Simulation summary

Q: What does revTPSS give for Cd$_{2}$AgBSe$_{4}$ in I$\bar{4}$ (remark: doubtful: it includes the strain energy of another functional's geometry)?
A: The formation energy is -0.2 eV per atom.